{"formula": "Cd2Zn2S3Se", "sg": "R3m, no. 160", "xc": "r2SCAN+D4", "energy of formation [eV per atom]": -0.9}
{"formula": "TaIr", "sg": "I41/amd, no. 141", "xc": "DFT (PBEsol)", "energy of formation [eV per atom]": -0.5}
{"formula": "Li2TlAlSe4", "sg": "I-4", "xc": "DFT (PBEsol)", "energy of formation [eV per atom]": -0.8}
{"formula": "VHf2S3Se3", "sg": "P3m1, no. 156", "xc": "r2SCAN+rVV10", "energy of formation [eV per atom]": -1.5}
{"formula": "CaLaCd2Si2", "sg": "Imm2, no. 44", "xc": "HSE06 hybrid DFT", "energy of formation [eV per atom]": -0.4}
{"formula": "V3Ta2NbC6", "sg": "P4mm, no. 99", "xc": "r2SCAN+SOC", "energy of formation [eV per atom]": -0.6}
{"formula": "CaMg2AsSb", "sg": "P3m1, no. 156", "xc": "DFT (PBEsol)", "energy of formation [eV per atom]": -0.8}
{"formula": "Mg2Si2P3Bi", "sg": "C2, no. 5", "xc": "MS1", "energy of formation [eV per atom]": -0.3}